Calculated properties

Within r2SCAN, ScW<sub>2</sub>Mn<sub>9</sub> (No. 5) is found to have a worst-axis ρ<sub>0λ</sub> of 78.4 ×10⁻¹⁶ Ω m². ordered Ba<sub>0.2</sub>Ca<sub>0.8</sub>Ag (No. 123) was studied in r2SCAN, where its worst-axis ρ<sub>0λ</sub> equals 18.5 ×10⁻¹⁶ Ω m². LaPd2Ga2 (P4/nmm) was studied in r2SCAN, where its worst-axis ρ<sub>0λ</sub> equals 32.7 ×10⁻¹⁶ Ω m². Within r2SCAN, Zn6GaAl12 (R-3) is found to have a worst-axis ρ<sub>0λ</sub> of 7.69 ×10⁻¹⁶ Ω m². Within r2SCAN, Pd<sub>2</sub>CuAg<sub>5</sub> (No. 55) is found to have a worst-axis ρ<sub>0λ</sub> of 11.0 ×10⁻¹⁶ Ω m². Ti<sub>2</sub>CoNiPt<sub>2</sub>Zn<sub>2</sub> (No. 115) was studied in r2SCAN, where its worst-axis ρ<sub>0λ</sub> equals 14.5 ×10⁻¹⁶ Ω m². YAu3Ga3 (P21/m) was studied in r2SCAN, where its worst-axis ρ<sub>0λ</sub> equals 32.3 ×10⁻¹⁶ Ω m². FeCo3Ir4 (I4/mmm) was studied in r2SCAN, where its worst-axis ρ<sub>0λ</sub> equals 8.79 ×10⁻¹⁶ Ω m² and its transport spin polarization equals 6 %. Within r2SCAN, Ti2NbIn (Cmcm) is found to have a worst-axis ρ<sub>0λ</sub> of 19.2 ×10⁻¹⁶ Ω m². Within r2SCAN, V<sub>5</sub>Sb (No. 65) is found to have a worst-axis ρ<sub>0λ</sub> of 17.3 ×10⁻¹⁶ Ω m² and a transport spin polarization of 31 %. NiPtZn<sub>2</sub> (No. 139) was studied in r2SCAN, where its worst-axis ρ<sub>0λ</sub> equals 13.3 ×10⁻¹⁶ Ω m². Within r2SCAN, MgZr<sub>2</sub>Co<sub>2</sub> (No. 71) is found to have a worst-axis ρ<sub>0λ</sub> of 25.2 ×10⁻¹⁶ Ω m².